* Sr2MnTeO6 [I4/m]: r2SCAN+U shifted to the HSE06 gap calculated absorption onset energy minus bandgap 0.89 eV, photon energy at which the direct absorption coefficient reaches 10 μm⁻¹ 4.14 eV, α at 589 nm (direct transitions only) 0.00 per μm, ideal solar cell efficiency η (thickness L = 0.5 μm, direct absorption) 3.3 %
* Ca4I5Sb [C2/m]: r2SCAN+rVV10 shifted to the HSE06 gap calculated absorption onset energy minus bandgap 0.05 eV, photon energy at which the direct absorption coefficient reaches 10 μm⁻¹ 3.31 eV, α at 589 nm (direct transitions only) 0.00 per μm, ideal solar cell efficiency η (thickness L = 0.5 μm, direct absorption) 16.3 %
* AsHRb4 [C2/c]: r2SCAN+rVV10 shifted to the HSE06 gap calculated absorption onset energy minus bandgap 0.13 eV, photon energy at which the direct absorption coefficient reaches 10 μm⁻¹ 1.24 eV, α at 589 nm (direct transitions only) 20 per μm, ideal solar cell efficiency η (thickness L = 0.5 μm, direct absorption) 25.8 %
* Ba8Bi5F [I-4]: r2SCAN shifted to the HSE06 gap + SOC calculated absorption onset energy minus bandgap 0.27 eV, photon energy at which the direct absorption coefficient reaches 10 μm⁻¹ 1.45 eV, α at 589 nm (direct transitions only) 30 per μm, ideal solar cell efficiency η (thickness L = 0.5 μm, direct absorption) 11.8 %
* BiKS3Sn [P2_1/m]: r2SCAN shifted to the HSE06 gap + SOC calculated absorption onset energy minus bandgap 0.19 eV, photon energy at which the direct absorption coefficient reaches 10 μm⁻¹ 2.37 eV, α at 589 nm (direct transitions only) 7.7 per μm, ideal solar cell efficiency η (thickness L = 0.5 μm, direct absorption) 24.3 %
* Sr3OsN3 [P63/m]: r2SCAN shifted to the HSE06 gap calculated absorption onset energy minus bandgap 0.17 eV, photon energy at which the direct absorption coefficient reaches 10 μm⁻¹ 0.59 eV, α at 589 nm (direct transitions only) 25 per μm, ideal solar cell efficiency η (thickness L = 0.5 μm, direct absorption) 1.8 %
* hexagonal tungsten trioxide [P6/mmm]: r2SCAN shifted to the HSE06 gap calculated absorption onset energy minus bandgap 1.10 eV, photon energy at which the direct absorption coefficient reaches 10 μm⁻¹ 2.91 eV, α at 589 nm (direct transitions only) 0.00 per μm, ideal solar cell efficiency η (thickness L = 0.5 μm, direct absorption) 4.5 %
* KSnH [P21/m]: r2SCAN+rVV10 shifted to the HSE06 gap calculated absorption onset energy minus bandgap 0.03 eV, photon energy at which the direct absorption coefficient reaches 10 μm⁻¹ 1.65 eV, ideal solar cell efficiency η (thickness L = 0.5 μm, direct absorption) 27.7 %